First-principles data

## amorphous phase of In-Ga-Zn-O with 5:1:3 cation stoichiometry, H atom (of a hydroxyl; nearest O at 1.042 and 1.46 Å; its O has In at 2.12 Å (which has 5 O), In at 2.25 Å (6 O), In at 2.44 Å (6 O)) at interstitial H (charge +1; as a hydroxyl; nearest metals In at 2.6 Å, In at 2.6 Å, In at 2.7 Å, In at 2.7 Å and In at 2.8 Å)
LAK on r2SCAN geometries results
remark: such values missed their lab check, which had only other elements; a learned potential made the glass
²H quadrupole coupling constant C_Q: 0.106 MHz
quadrupole asymmetry parameter η: 0.12

## amorphous ternary oxide containing indium and zinc in a mole ratio of 1 to 2, H atom (neighbours Zn at 1.73 Å (which has 3 O), In at 1.82 Å (3 O); nearest O at 2.58 and 2.64 Å) at an O vacancy with two H 4.3 Å away (charge 0; as two H on metals; the missing O was bonded to 4 In; the metals nearest to the vacant site are In at 2.2 Å, In at 2.7 Å, In at 2.7 Å, In at 2.9 Å and Zn at 3.0 Å)
HSE06 on r2SCAN geometries results
remark: such values missed their lab check, which had only other elements; a learned potential made the glass; includes a lasting rearrangement of the glass
²H quadrupole coupling constant C_Q: 0.054 MHz
quadrupole asymmetry parameter η: 0.63

## amorphous phase of In-Ga-Zn-O with 1:3:6 cation stoichiometry, H atom (neighbours In at 1.78 Å (which has 4 O); nearest O at 2.46 and 2.57 Å) at an O vacancy holding one H (charge -1; as H on metal; the missing O was bonded to 1 In, 1 Ga and 2 Zn; nearest metals Zn at 1.5 Å, Ga at 1.7 Å, Zn at 2.0 Å, In at 2.6 Å and Ga at 3.5 Å)
LAK on r2SCAN geometries results
remark: such values missed their lab check, which had only other elements; a learned potential made the glass; metals trap two of the electrons, and in HSE06 such forms are almost never as stable as charge +1
²H quadrupole coupling constant C_Q: 0.056 MHz
quadrupole asymmetry parameter η: 0.20

## low-density non-crystalline InGaZnO4 (mass density 4.75 g/cm³), H atom (neighbours Ga at 1.63 Å (which has 3 O), In at 2.25 Å (5 O); nearest O at 2.64 and 2.67 Å) at an O vacancy with one H 4.1 Å away (charge +1; as H on metal; the missing O was bonded to 2 Ga and 1 Zn; the metals nearest to the vacant site are Zn at 2.0 Å, Ga at 2.5 Å, Ga at 3.3 Å, In at 3.6 Å and In at 3.7 Å)
HSE06 on r2SCAN geometries results
remark: such values missed their lab check, which had only other elements; a learned potential made the glass; includes a lasting rearrangement of the glass
²H quadrupole coupling constant C_Q: 0.054 MHz
quadrupole asymmetry parameter η: 0.36

## amorphous phase of In-Ga-Zn-O with 2:3:1 cation stoichiometry, H atom (neighbours Ga at 1.74 Å (which has 4 O), In at 1.92 Å (5 O); nearest O at 2.59 and 2.65 Å) at an O vacancy holding one H (charge +1; as H on metal; the missing O was bonded to 2 In and 2 Ga; nearest metals In at 2.1 Å, Ga at 2.2 Å, Ga at 2.4 Å, In at 2.5 Å and Zn at 2.9 Å)
r2SCAN meta-GGA results
remark: such values missed their lab check, which had only other elements; a learned potential made the glass
²H quadrupole coupling constant C_Q: 0.048 MHz
quadrupole asymmetry parameter η: 0.52

## amorphous ternary oxide containing indium and gallium in a mole ratio of 1 to 1, H atom (neighbours Ga at 1.65 Å (which has 4 O), In at 2.12 Å (4 O); nearest O at 2.45 and 2.53 Å) at an O vacancy holding one H (charge +1; as H on metal; the missing O was bonded to 1 In and 2 Ga; nearest metals Ga at 1.9 Å, In at 2.2 Å, Ga at 2.4 Å, Ga at 2.9 Å and Ga at 3.5 Å)
r2SCAN meta-GGA results
remark: such values missed their lab check, which had only other elements; a learned potential made the glass
²H quadrupole coupling constant C_Q: 0.069 MHz
quadrupole asymmetry parameter η: 0.03

## amorphous Ga-Zn oxide (Ga:Zn = 1:2), H atom (neighbours Zn at 1.60 Å (which has 4 O), Zn at 1.97 Å (4 O); nearest O at 2.40 and 2.69 Å) at interstitial H (charge -1; as H on metal; nearest metals Zn at 1.6 Å, Zn at 2.0 Å, Zn at 2.4 Å, Ga at 2.5 Å and Ga at 2.9 Å)
HSE06 on r2SCAN geometries results
remark: such values missed their lab check, which had only other elements; a learned potential made the glass; usually not the lowest form at this charge; includes a lasting rearrangement of the glass
²H quadrupole coupling constant C_Q: 0.056 MHz
quadrupole asymmetry parameter η: 0.33

## amorphous phase of In-Ga-Zn-O with 3:2:1 cation stoichiometry, H atom (of a hydroxyl; nearest O at 0.978 and 1.79 Å; its O has Zn at 2.14 Å (which has 5 O), In at 2.18 Å (5 O), In at 2.36 Å (6 O), In at 2.50 Å (6 O)) at interstitial H (charge +1; as a hydroxyl; nearest metals In at 2.3 Å, In at 2.5 Å, In at 2.6 Å, Zn at 2.7 Å and In at 2.8 Å)
LAK on r2SCAN geometries results
remark: such values missed their lab check, which had only other elements; a learned potential made the glass
²H quadrupole coupling constant C_Q: 0.246 MHz
quadrupole asymmetry parameter η: 0.07

## amorphous phase of In-Ga-Zn-O with 3:1:1 cation stoichiometry, H atom (of a hydroxyl; nearest O at 0.973 and 2.11 Å; its O has Zn at 1.98 Å (which has 4 O), In at 2.10 Å (5 O)) at interstitial H (charge +1; as a hydroxyl; nearest metals Zn at 2.4 Å, In at 2.6 Å, In at 2.7 Å, In at 2.8 Å and In at 3.4 Å)
LAK on r2SCAN geometries results
remark: such values missed their lab check, which had only other elements; a learned potential made the glass
²H quadrupole coupling constant C_Q: 0.273 MHz
quadrupole asymmetry parameter η: 0.09

## amorphous ternary oxide containing indium and gallium in a mole ratio of 2 to 1, H atom (neighbours In at 1.89 Å (which has 5 O), In at 1.97 Å (4 O), In at 2.28 Å (5 O); nearest O at 2.36 and 2.37 Å) at interstitial H (charge -1; as H on metal; nearest metals In at 1.9 Å, In at 2.0 Å, In at 2.3 Å, Ga at 3.2 Å and In at 3.3 Å)
r2SCAN meta-GGA results
remark: such values missed their lab check, which had only other elements; a learned potential made the glass; usually not the lowest form at this charge
²H quadrupole coupling constant C_Q: -0.041 MHz
quadrupole asymmetry parameter η: 0.66

## amorphous In-Ga oxide (In:Ga = 1:5), H atom (neighbours Ga at 1.68 Å (which has 3 O), Ga at 1.68 Å (3 O); nearest O at 2.68 and 2.70 Å; H at 2.23 Å) at an O vacancy holding two H (charge 0; as two H on metals; the missing O was bonded to 3 Ga; nearest metals Ga at 1.9 Å, Ga at 2.0 Å, Ga at 2.1 Å, Ga at 3.7 Å and Ga at 3.9 Å)
LAK on r2SCAN geometries results
remark: such values missed their lab check, which had only other elements; a learned potential made the glass
²H quadrupole coupling constant C_Q: 0.089 MHz
quadrupole asymmetry parameter η: 0.24

## amorphous ternary oxide containing indium and zinc in a mole ratio of 1 to 3, H atom (neighbours Zn at 1.84 Å (which has 3 O), In at 1.87 Å (4 O), Zn at 2.20 Å (4 O); nearest O at 2.56 and 2.62 Å) at an O vacancy holding one H (charge +1; as H on metal; the missing O was bonded to 1 In and 3 Zn; nearest metals In at 1.8 Å, Zn at 2.1 Å, Zn at 2.2 Å, Zn at 2.2 Å and In at 3.3 Å)
HSE06 on r2SCAN geometries results
remark: such values missed their lab check, which had only other elements; a learned potential made the glass
²H quadrupole coupling constant C_Q: 0.041 MHz
quadrupole asymmetry parameter η: 0.73

## amorphous In-Ga-Zn oxide (In:Ga:Zn = 1:4:1), H atom (of a hydroxyl; nearest O at 1.041 and 1.43 Å; its O has Zn at 2.09 Å (which has 4 O), In at 2.13 Å (5 O), Zn at 2.22 Å (5 O)) at interstitial H (charge -1; as a hydroxyl; nearest metals Zn at 2.4 Å, Ga at 2.5 Å, In at 2.6 Å, Zn at 2.7 Å and Zn at 2.7 Å)
HSE06 on r2SCAN geometries results
remark: such values missed their lab check, which had only other elements; a learned potential made the glass; it may ionize in a larger cell; metals trap two of the electrons, and in HSE06 such forms are almost never as stable as charge +1
²H quadrupole coupling constant C_Q: 0.116 MHz
quadrupole asymmetry parameter η: 0.08

## amorphous phase of In-Ga-Zn-O with 5:1:6 cation stoichiometry, H atom (of a hydroxyl; nearest O at 0.971 and 2.31 Å; its O has Zn at 1.99 Å (which has 4 O), Zn at 1.99 Å (4 O), In at 2.49 Å (4 O)) at interstitial H (charge -1; as a hydroxyl; nearest metals Zn at 2.4 Å, Zn at 2.4 Å, In at 2.6 Å, In at 2.7 Å and Ga at 3.1 Å)
LAK on r2SCAN geometries results
remark: such values missed their lab check, which had only other elements; a learned potential made the glass; it may ionize in a larger cell; metals trap two of the electrons, and in HSE06 such forms are almost never as stable as charge +1
²H quadrupole coupling constant C_Q: 0.287 MHz
quadrupole asymmetry parameter η: 0.07

## amorphous phase of In-Ga-Zn-O with 4:1:1 cation stoichiometry, H atom (of a hydroxyl; nearest O at 1.023 and 1.56 Å; its O has Ga at 1.98 Å (which has 4 O), Zn at 2.05 Å (4 O), In at 2.23 Å (6 O)) at interstitial H (charge +1; as a hydroxyl; nearest metals Zn at 2.4 Å, Ga at 2.5 Å, In at 2.6 Å, In at 2.8 Å and In at 2.9 Å)
HSE06 on r2SCAN geometries results
remark: such values missed their lab check, which had only other elements; a learned potential made the glass
²H quadrupole coupling constant C_Q: 0.143 MHz
quadrupole asymmetry parameter η: 0.07

## amorphous ternary oxide containing indium and gallium in a mole ratio of 3 to 1, H atom (of a hydroxyl; nearest O at 1.000 and 1.73 Å; its O has Ga at 2.05 Å (which has 5 O), In at 2.20 Å (6 O), In at 2.47 Å (5 O)) at interstitial H (charge +1; as a hydroxyl; nearest metals Ga at 2.4 Å, In at 2.6 Å, In at 2.7 Å, In at 2.9 Å and In at 3.1 Å)
LAK on r2SCAN geometries results
remark: such values missed their lab check, which had only other elements; a learned potential made the glass
²H quadrupole coupling constant C_Q: 0.192 MHz
quadrupole asymmetry parameter η: 0.04